## Hf4O2AsTe in P-6m2
PBEsol results
remark: without LO-TO splitting
highest Γ-point phonon frequency: 324 cm^-1

## GaAl3InCuO8 in R3m
SevenNet-0 (machine-learned potential) results
remark: without LO-TO splitting
highest Γ-point phonon frequency: 707 cm^-1

## Ga2In5P5As2 in R3m, (0001) biaxial strain, ε = +0.75%
PET-MAD-S 1.6 (machine-learned potential) results
remark: without LO-TO splitting
highest Γ-point phonon frequency: 358 cm^-1

## HgCd3Se4 in P-43m
r2SCAN results
remark: without LO-TO splitting
highest Γ-point phonon frequency: 180 cm^-1

## CdSbP in C2, +0.5% axial strain in the [100] direction
MACE-MPA-0 (machine-learned potential) results
remark: without LO-TO splitting
highest Γ-point phonon frequency: 352 cm^-1

## Rb2GaH5 in I4mm
r2SCAN results
remark: without LO-TO splitting
highest Γ-point phonon frequency: 1749 cm^-1

## gold(III) phosphate in C2/c
PBEsol results
remark: without LO-TO splitting
highest Γ-point phonon frequency: 1059 cm^-1

## K2PtF4Cl2 in I4/mmm
r2SCAN results
remark: without LO-TO splitting
highest Γ-point phonon frequency: 572 cm^-1